Calculated properties

Calculations on indium bismuthide in P2₁/m with MS0 (remark: doubtful: it includes the strain energy of another functional's geometry) yield an E − E(P2/m order, 50% unlike pairs) of 13.59 meV atom⁻¹.